Calculated properties

Q: What does PBE give for an I dopant on a Se site (I_Se) in AgSbSeTe (space group P3m1, #156) (-2% (0001) epitaxial strain, dopant fraction 1/9)?
A: The cell parameter a is 4.151 Å, the c-axis length is 7.348 Å, the mean dopant-site bond length (CN = 6) is 3.301 Å and the volumetric strain based on volume per atom is 3.595 %.

Task: estimate the PBEsol result for Pd substituting for Ni (site 4 of 4) in Co3Ni4Cu (space group P3m1) (6.25% Pd).
Answer: cell parameter a 2.470 Å, c-axis length 16.15 Å, mean dopant-site bond length (CN = 12) 2.497 Å and volumetric strain based on volume per atom 1.537 %

Q: What does r²SCAN give for a Cd dopant on an Au site (Cd_Au) in AuSnY (space group P6₃mc, #186) (8.33% Cd doping)?
A: The cell parameter a is 4.691 Å, the c-axis length is 7.453 Å, the mean dopant-site bond length (CN = 7) is 2.992 Å and the volumetric strain based on volume per atom is 0.517 %.

Task: estimate the r²SCAN result for an In dopant on a Cd site (In_Cd) in wurtzite cadmium monosulfide (1 in every 18 substituted).
Answer: cell parameter a 4.176 Å, c-axis length 6.812 Å, mean dopant-site bond length (CN = 4) 2.559 Å and volumetric strain based on volume per atom 0.978 %

In the lab, Mg (P63/mmc) shows a = 3.21, c = 5.21 Å (hcp, 298 K) and a density of 1.74 g/cm³ (cast).
Q: What does PBEsol give for hcp elemental magnesium?
A: The cell parameter a is 3.183 Å, the c-axis length is 5.121 Å, the density ρ is 1.796 g/cm3, the mean distance to the closest neighbouring atom is 3.152 Å and the average distance d_avg from Mg to the 12 nearest atoms is 3.167 Å.

Task: estimate the r²SCAN result for a Pb dopant on an Al site (Pb_Al) (site 2 of 2) in Al₂B₃N₅ (space group R3m, #160) (1 in every 8 substituted).
Answer: cell parameter a 2.808 Å, c-axis length 35.01 Å, mean dopant-site bond length (CN = 4) 2.128 Å and volumetric strain based on volume per atom 3.666 %

Task: estimate the PBEsol result for a Pd dopant on a Ru site (Pd_Ru) in PtRu (space group R3̄m, #166) (+1% equibiaxial strain in (0001) ∥ cubic {111}, replacing 1 in every 16).
Answer: cell parameter a 2.746 Å, c-axis length 13.20 Å, mean dopant-site bond length (CN = 12) 2.762 Å and volumetric strain based on volume per atom 0.061 %

Q: What does PBE give for SnGe7 (space group P-43m)?
A: The cell parameter a is 5.881 Å.